Computed values

Crystal  Space group  Case  Functional  Work function φ [eV]
Ti2Ru  I4/mmm, tetragonal  (100) slab, thickness t = 6.1 Å  PBEsol  3.75